Simulation summary

* Li7Cu2N3 in R-3m: DFT-PBE a 6.379 Å, unit-cell parameter c 11.17 Å, ρ_calc 2.755 g/cc, average nearest-neighbour interatomic distance 1.989 Å
* zirconium tin selenide (ZrSnSe4) in P2/m, (100) biaxial strain, ε = +3%: PBE+D3(BJ) a 5.817 Å, unit-cell edge length b 3.883 Å, unit-cell parameter c 6.912 Å, ρ_calc 5.600 g/cc, average nearest-neighbour interatomic distance 2.721 Å, shortest bond length from Se to its first coordination sphere 2.703 Å
* rock-salt barium sulphide in Fm-3m: DFT-PBEsol a 6.343 Å, ρ_calc 4.410 g/cc, average nearest-neighbour interatomic distance 3.171 Å, shortest bond length from S to its first coordination sphere 3.171 Å, distance from sulfur to the furthest atom in its first coordination sphere 3.171 Å [experimental value: a = 6.39 Å (rock salt), density = 4.25 g/cm³ (cubic, 298 K)]
* magnesium zinc oxide (Mg2ZnO3) in P-3m1, (0001) biaxial strain, ε = -0.75%: DFT-PBEsol a 2.974 Å, unit-cell parameter c 7.337 Å, ρ_calc 4.786 g/cc, average nearest-neighbour interatomic distance 2.098 Å, shortest bond length from Mg to its first coordination sphere 2.088 Å, distance from magnesium to the furthest atom in its first coordination sphere 2.104 Å